DFT results

## anatase TiO2 with 1 B for Ti and 1 F for O in 16 formula units, lowest arrangement found, stress-free, space group P1
r2SCAN+rVV10 results
remark: not checked against measurements
shortest lattice parameter: 3.780 Å
median of the lattice constants a, b and c: 3.787 Å
longest cell parameter: 9.450 Å
formula unit volume Vfu: 33.81 Å^3
maximum atomic displacement from ideal positions: 1.11 Å

## α-PbO2-type TiO2 with 4 V for Ti and 1 Ti vacancy in 16 formula units, stress-free C2 structure, lowest-energy arrangement identified
r2SCAN+rVV10 results
remark: not checked against measurements; the α-PbO2-type cell's phonons weren't tested
shortest lattice parameter: 4.506 Å
median of the lattice constants a, b and c: 4.877 Å
longest cell parameter: 5.498 Å
formula unit volume Vfu: 30.20 Å^3
maximum atomic displacement from ideal positions: 0.24 Å